{"compound": "ZrSnPtSe₄S₂", "space_group": "Cm", "method": "r²SCANh", "remark": "doubtful: it includes the strain energy of another functional's geometry", "energy of mixing from ZrSnPtS6 and ZrSnPtSe6 in the Cm structure [meV/atom]": -0.026}